First-principles data

GeHgLi₂S₂Se₂ (Fmm2, No. 42), (001) in-plane biaxial strain of +1%
functional: DSH
calculated band gap: 2.59 eV

NaHSe (P21/m), +2.25% shear strain between [001] and [010]
functional: PBEsol
electron effective mass m*: 0.26 m₀

Al₂InN₆Sc₃ (Amm2, No. 38), uniaxial strain ε = -2.4% along [010]
functional: r²SCAN
strain energy: 6.238 meV atom⁻¹
uniaxial normal stress (compression negative): -7.847 GPa

La₆O₁₂Ta (R3̄, No. 148)
functional: SevenNet-l3i5 (machine-learned potential)
shear modulus (VRH average): 47.66 GPa
polycrystalline Young's modulus (Hill): 126.2 GPa
elastic stiffness c11: 178.1 GPa
elastic stiffness c12: 91.88 GPa
elastic stiffness c13: 82.25 GPa
elastic stiffness c33: 205.2 GPa

AgGaMgSe₃ (Cm, No. 8)
functional: PBEsol
remark: without LO-TO splitting
highest optical phonon frequency at Γ: 296 cm-1

La₄O₈Si (C2/m, No. 12)
functional: SevenNet-0 (machine-learned potential)
heat of formation: -3.12 eV atom⁻¹

CoPt3 (Pm-3m), +2% biaxial strain in the (110) plane, other dimensions held
functional: AM05
DOS near EF (about ±0.2 eV): 1.458 states/eV per atom
⟨vF⟩: 3.122 10⁵ m/s
spin polarization near the Fermi level: -42.74 %
maximum local spin moment: 1.977 μ_B
strain energy: 19.95 meV atom⁻¹
mean biaxial stress (tension positive): 10.97 GPa
expt.: unstrained CoPt3 (Cu3Au type, Pm-3m): ordered moment = 1.64 μB (for Co, atomically ordered)

Ca₂O₉SrTl₄ (R32, No. 155)
functional: PBEsol
electron effective mass m*: 0.30 m₀

CuAu-type IrNb, (100) biaxial strain, ε∥ = -2.4%, ε⊥ = 0
functional: PET-MAD-S 1.6 (machine-learned potential)
strain energy: 30.74 meV atom⁻¹
mean biaxial stress (tension positive): -13.32 GPa

Cu₃Mo₁₃ (Amm2, No. 38)
functional: MACE-MPA-0 (machine-learned potential)
remark: without LO-TO splitting
highest optical phonon frequency at Γ: 209 cm-1

Fe4CuAl5 (P4/mmm)
functional: WC
magnetic moment per atom: 0.21 μB/atom

Lu3CAs (Cmcm)
functional: HSE06
calculated band gap: 0.00 eV

C₂K₂MgO₆ (R3̄m, No. 166)
functional: rSCAN
mean atomic volume: 11.8 Å³/atom

HfS₅TeW₂ (Cm, No. 8)
functional: PET-MAD-S 1.6+D3(BJ) (machine-learned potential)
shear modulus (VRH average): 22.37 GPa
polycrystalline Young's modulus (Hill): 56.45 GPa
ν_VRH: 0.262

C2H8ClNOGe (P-1), at 1.5 GPa
functional: rVV10
mean atomic volume: 9.7 Å³/atom

AlNbO₇Sc₂ (C2/m, No. 12), C2/m chemical order, 100% hetero-pairs
functional: r²SCAN
remark: doubtful
hole conductivity effective mass (directional harmonic mean): 4.197 m₀